DFT results

| formula | space group | system | theory | remark | result |
|---|---|---|---|---|---|
| Cs$_4$H$_4$S$_2$SeTe | Cm, #8 | - | BLYP | doubtful: it includes the strain energy of another functional's geometry | energy of mixing from Cs2H2SSe and Cs2H2STe in the Pm structure 1.207 meV/atom |
| Mn$_3$RuSi$_4$Y$_2$ | C222, #21 | - | HISS | - | calculated band gap 0.00 eV |
| CaGaP | P4/nmm, #129 | - | MS-B86bl | - | volume 24.0 Å³/atom |
| ordered Zr$_{0.5}$Ti$_{0.5}$N | Pmma, #51 | - | HSE06 | doubtful: it includes the strain energy of another functional's geometry | energy of formation -1.69 eV/atom |
| AsIn$_3$P$_2$ | C222, #21 | - | HSE06 | - | highest zone-centre vibration of the computed cell 327.9 cm⁻¹ |
| α-O$_4$Sr$_2$V | - | - | r2SCAN | - | energy of formation -3.05 eV/atom |
| WNbAl10 | P312 | - | SG4 | - | energy of formation -0.19 eV/atom |
| Ga$_2$NiRh$_3$ | P-3m1, #164 | [0001]–[11-20] shear strain: +1.5% | r2SCAN | - | density of states within about 0.2 eV of the Fermi level 0.496 states/eV per atom; largest spin moment on one atom 1.042 μB; energy relative to the unstrained cell 0.813 meV/atom; shear stress 1.273 GPa |